DFT results

When MgF2 (space group Pbcn) is calculated with a search for hops corrected in HSE06 (with a learned potential, which alone relaxed some or all structures) (remark: here with no correction for the supercell's size), the Em(V_F) along the lowest-barrier path (HSE06) is 0.758 eV.